First-principles data

Q: What does r²SCAN give for Cs7Ca4(N3)15 (P-1)?
A: The average Cs Bader charge is 0.90 e, the average Ca Bader charge is 1.64 e and the average N Bader charge is -0.29 e.

Q: What does r²SCAN give for Ba2Pd4InGa3 (P-4m2)?
A: The mean Ba Bader volume is 25.3 Å3, the mean Pd Bader volume is 23.6 Å3, the mean In Bader volume is 21.5 Å3 and the mean Ga Bader volume is 18.1 Å3.

Q: What does r²SCAN give for ThRuAl (Pnma)?
A: The mean Th Bader volume is 22.2 Å3, the mean Ru Bader volume is 26.8 Å3 and the mean Al Bader volume is 11.4 Å3.

Q: What does r²SCAN give for argentous fluoride (Pmmn)?
A: The minimum silver–fluorine bond distance d_min is 2.40 angstrom.

Q: What does r2SCAN+U give for MnVF6 (P-1)?
A: The minimum vanadium–fluorine bond distance d_min is 1.84 angstrom and the minimum manganese–fluorine bond distance d_min is 2.08 angstrom.

Task: estimate the r²SCAN result for Hf7SiO16 (P1).
Answer: minimum silicon–oxygen bond distance d_min 1.72 angstrom and minimum hafnium–oxygen bond distance d_min 1.98 angstrom

Q: What does r²SCAN give for CsCuGeF6 (C2)?
A: The hole effective mass along the b axis is 12 m₀ and the effective mass of holes in the a direction is 21 m₀.

Task: estimate the r2SCAN+rVV10 result for C11H21AlO6 (P-1).
Answer: hole effective mass at 4° from the a axis 4.0 m₀ and hole effective mass at 14° from the normal to the ac plane 38 m₀

Q: What does r²SCAN give for LiB5O7(OH)2 (P21/c)?
A: The shear modulus μ is 16.5 GPa, the Young's modulus (Y) is 41.8 GPa, the Poisson's ratio is 0.27, the mass density is 2.03 g/cm^3, the incompressibility K is 25.1 GPa and the A^U is 7.2.

Task: estimate the r²SCAN result for YIrBi (P-62m).
Answer: minimum iridium–bismuth bond distance d_min 2.82 angstrom and minimum yttrium–iridium bond distance d_min 3.03 angstrom

Task: estimate the r²SCAN result for Y2RhPtIn4 (Amm2).
Answer: bulk modulus 98 GPa

Task: estimate the r²SCAN result for MgTa4Ir5 (P4/mmm).
Answer: minimum tantalum–iridium bond distance d_min 2.70 angstrom and minimum magnesium–iridium bond distance d_min 2.75 angstrom

Task: estimate the r²SCAN result for MnAl3 (Pmmn).
Answer: heat of formation -0.20 eV atom⁻¹
Experimentally, MnAl3 (phase not stated) has a formation enthalpy of -15.3 kcal/mol (298 K).

Q: What does HSE give for LaMg3Sb3 (R-3)?
A: The calculated Eg (direct) is 1.75 eV, the calculated SOC-corrected band gap is 0.97 eV and the calculated smallest same-k valence-to-conduction gap with SOC is 1.67 eV.

Q: What does r²SCAN give for Ca7SiN6 (Pbcn)?
A: The volume per atom is 15.2 A^3/atom.

Q: What does r2SCAN+U give for HgCrMoF6 (P-31c)?
A: The heat of formation is -2.45 eV atom⁻¹.